a-SiO2 (4.1 OH/nm²), etch step (*O)3Si(OH) + H2O(g) + NH3(g) → (*O)2Si(OH)2 + *OH + NH3(g) (H2O breaking the Si-O back bond, with NH3 as the proton's relay), initial coordination shell of the reacting Si: 4 O at 1.59, 1.62, 1.64 and 1.65 Å, scissile bond 1.62 Å, supercell area 1.45 nm²; r²SCAN+rVV10 (remark: one patch of a glass that a learned potential made; one site of one small amorphous model; the surface is metastable, as it has a lower form); r(Si–O) (newly formed bond, product): 1.61 Å; r(O–H) (newly formed bond, product): 0.97 Å